Computed values

Al2CuIr (Cmme), neutral Cu_Ir, 32-site supercell, all Δμ = 0 relative to the elemental phases by optB86b-vdW (remark: doubtful: it includes the strain energy of another functional's geometry) => formation energy 2.84 eV